We ran r²SCAN+U on Ti2VO4 (C2/c) and found that its mass per unit volume is 4.44 g cm⁻³ and its formation energy with respect to competing phases is 54 meV per atom.
We ran r²SCAN on In4HgTe3 (#13) and found that its mass per unit volume is 7.20 g cm⁻³, its formation energy with respect to competing phases is 67 meV per atom, its crystal binding energy relative to isolated atoms is 2.41 eV atom⁻¹ and its DOS at EF is 0.31 per eV per atom.
We ran r²SCAN on CdBi2 (Pnnm) and found that its mass per unit volume is 9.42 g cm⁻³, its formation energy with respect to competing phases is 79 meV per atom, its crystal binding energy relative to isolated atoms is 1.80 eV atom⁻¹ and its DOS at EF is 0.45 per eV per atom.
We ran r²SCAN on Al2CuLiS4 (#82) and found that its mass per unit volume is 2.77 g cm⁻³, its formation energy with respect to competing phases is 6 meV per atom and its crystal binding energy relative to isolated atoms is 4.27 eV atom⁻¹.
When InHfAg2 (#225) is calculated with r²SCAN, the mass per unit volume is 11.13 g cm⁻³, the formation energy with respect to competing phases is 80 meV per atom, the crystal binding energy relative to isolated atoms is 3.67 eV atom⁻¹ and the DOS at EF is 0.33 per eV per atom.
When Hf3TaAl2C2 (P3m1) is calculated with r²SCAN, the mass per unit volume is 10.40 g cm⁻³, the formation energy with respect to competing phases is 40 meV per atom, the crystal binding energy relative to isolated atoms is 6.93 eV atom⁻¹ and the DOS at EF is 0.31 per eV per atom.
We ran r²SCAN on La2Sr2O5 (#15) and found that its mass per unit volume is 5.62 g cm⁻³, its formation energy with respect to competing phases is 57 meV per atom and its crystal binding energy relative to isolated atoms is 6.16 eV atom⁻¹.
We ran r²SCAN+rVV10 on ordered CaTe0.75Se0.25 (#115) and found that its mass per unit volume is 3.56 g cm⁻³, its formation energy with respect to competing phases is 302 meV per atom and its crystal binding energy relative to isolated atoms is 4.11 eV atom⁻¹.
When RbY(SeO4)2 (P-3m1) is calculated with r²SCAN+rVV10, the mass per unit volume is 3.55 g cm⁻³, the formation energy with respect to competing phases is 42 meV per atom and the crystal binding energy relative to isolated atoms is 4.49 eV atom⁻¹.
We ran r²SCAN+rVV10 on Sc3Sb2Se (Immm) and found that its mass per unit volume is 5.39 g cm⁻³, its formation energy with respect to competing phases is 17 meV per atom, its crystal binding energy relative to isolated atoms is 4.86 eV atom⁻¹ and its DOS at EF is 0.36 per eV per atom.
We ran r²SCAN+rVV10 on SnZnMgO4 (#91) and found that its mass per unit volume is 5.69 g cm⁻³, its formation energy with respect to competing phases is -19 meV per atom and its crystal binding energy relative to isolated atoms is 4.82 eV atom⁻¹.
We ran r²SCAN on TaIBr4 (#59) and found that its mass per unit volume is 4.14 g cm⁻³, its formation energy with respect to competing phases is 34 meV per atom and its crystal binding energy relative to isolated atoms is 3.35 eV atom⁻¹.
When Ga5CoNd (#123) is calculated with r²SCAN, the mass per unit volume is 7.38 g cm⁻³, the formation energy with respect to competing phases is 36 meV per atom and the DOS at EF is 0.26 per eV per atom.
Measurements on PbCuAsS3 (Pmn21) find a density of 5.38 g/cm³ (seligmannite, directly measured). We ran r²SCAN on PbCuAsS3 (Pmn21) and found that its mass per unit volume is 5.28 g cm⁻³, its formation energy with respect to competing phases is 7 meV per atom and its crystal binding energy relative to isolated atoms is 3.48 eV atom⁻¹.
When AlHg2AgTe4 (#121) is calculated with r²SCAN, the mass per unit volume is 6.59 g cm⁻³, the formation energy with respect to competing phases is 2 meV per atom and the crystal binding energy relative to isolated atoms is 2.37 eV atom⁻¹.
We ran r²SCAN on FeCaO4 (#88) and found that its mass per unit volume is 3.62 g cm⁻³, its formation energy with respect to competing phases is 98 meV per atom and its crystal binding energy relative to isolated atoms is 4.82 eV atom⁻¹.
We ran r²SCAN on Bi3Mg4Rb (#123) and found that its mass per unit volume is 5.12 g cm⁻³, its formation energy with respect to competing phases is -43 meV per atom and its crystal binding energy relative to isolated atoms is 2.28 eV atom⁻¹.
We ran r²SCAN on MgCdTe2 (P-4m2) and found that its mass per unit volume is 4.72 g cm⁻³, its formation energy with respect to competing phases is 3 meV per atom and its crystal binding energy relative to isolated atoms is 2.64 eV atom⁻¹.
When Dy4S3 (#166) is calculated with r²SCAN+rVV10, the mass per unit volume is 7.78 g cm⁻³, the formation energy with respect to competing phases is 20 meV per atom and the DOS at EF is 0.33 per eV per atom.
When PtHoGe (#62) is calculated with r²SCAN, the mass per unit volume is 12.57 g cm⁻³, the formation energy with respect to competing phases is 6 meV per atom and the DOS at EF is 0.38 per eV per atom.
We ran r²SCAN on CoSc3Si2 (#62) and found that its mass per unit volume is 3.90 g cm⁻³, its formation energy with respect to competing phases is 62 meV per atom, its crystal binding energy relative to isolated atoms is 5.06 eV atom⁻¹ and its DOS at EF is 0.48 per eV per atom.
When In4Pd (#125) is calculated with optB86b-vdW, the mass per unit volume is 7.93 g cm⁻³, the formation energy with respect to competing phases is 53 meV per atom and the DOS at EF is 0.45 per eV per atom.
When CrLi4Cl6F (#146) is calculated with r²SCAN+U, the mass per unit volume is 2.09 g cm⁻³ and the formation energy with respect to competing phases is 46 meV per atom.
When CdCu2GeSe4 (I-42m) is measured, the density is 5.707 g/cm³ (stannite, 300 K, X-ray). When stannite CdCu2GeSe4 is calculated with r²SCAN, the mass per unit volume is 5.65 g cm⁻³, the formation energy with respect to competing phases is 3 meV per atom and the crystal binding energy relative to isolated atoms is 3.27 eV atom⁻¹.